Simulation summary

At the r2SCAN+rVV10 level, the band of the Ge-B stretch of BH2 bonded to Ge (one mode per cell) at the reacting site after the step BH3(g) → BH2* + H* (at neighbouring atoms of two dimers in one row (bare Si and bare Ge)) on silicon (001) (clean, 2x1 reconstruction) (A_cell = 2.4 nm²) (remark: not checked against measurements; the product may have lower forms) shows an infrared band strength per cell for out-of-plane polarisation of 2.3 km/mol.